Simulation summary

1. LaY2ScO (P4/mmm): DFT-r2SCAN real permittivity ε′ at 633 nm -5.2, imaginary dielectric function ε_2(633 nm) 16
2. Pb₃RaF₈ (I4/mmm): r2SCAN shifted to the HSE06 gap n(0) 1.73, ε_∞ 3.00, RI at 589 nm 1.76, zero-frequency electronic birefringence Δn(0) 0.000, optical anisotropy Δn (589 nm) 0.000, reciprocal dispersive power 40
3. SnGa₂In₅ (P1̄): DFT-r2SCAN (remark: metallic, and in good metals electrons carry most of the heat) K/G 3.93, longitudinal speed of sound 2.92 km/s, transverse acoustic velocity 1.27 km/s, average acoustic velocity 1.44 km/s, Debye temperature 146 K, minimum lattice thermal conductivity 0.36 W/(m·K)
4. PtCo₂Se₄ (Fd3̄m): DFT-r2SCAN real permittivity ε′ at 633 nm 4.2, imaginary dielectric function ε_2(633 nm) 19
5. Pd₄Sc₅Ge₆ (Immm): DFT-r2SCAN Ge 4p electron count per atom (filled states) 3.1, Ge 4p-band center vs. E_F (occupied states) -3.38 eV
6. ZnLiRbBr₄ (P2₁/m): r2SCAN+rVV10 E above hull 29 meV per atom, cohesive energy E_c 2.94 eV/atom, mass per unit volume 3.81 g/cm^3
7. K2PuBr2Cl4 (C2/m): r2SCAN+U net magnetic moment μ 0.44 μB per atom
8. BiAgBaS₃ (P2₁/m): r2SCAN+rVV10 E above hull 22 meV per atom, cohesive energy E_c 3.92 eV/atom, mass per unit volume 5.89 g/cm^3, spin-orbit-corrected formation energy per atom -0.999 eV/atom
9. Ta2WMo (P4/mmm): DFT-r2SCAN imaginary part of the dielectric constant due to interband transitions at 3 eV 18, imaginary part of the dielectric constant due to interband transitions at 5 eV 21
10. Zr₂HfNp₃N₆ (C2/m): DFT-r2SCAN Fermi-level DOS projected onto Np 6d orbitals (per eV per Np atom) 0.26, Fermi-level DOS projected onto Np 5f orbitals (per eV per Np atom) 1.04, Fermi-level DOS projected onto Hf 5d orbitals (per eV per Hf atom) 0.25, Fermi-level DOS projected onto Zr 4d orbitals (per eV per Zr atom) 0.28, Fermi-level DOS projected onto N 2p orbitals (per eV per N atom) 0.054
11. LaIrPd (Imma): DFT-r2SCAN Pd 4d electron count per atom (filled states) 9.2, Pd 4d-band center vs. E_F (occupied states) -3.46 eV
12. Hf₅ScN₅ (C2/m): DFT-r2SCAN volume 12.6 Å3/atom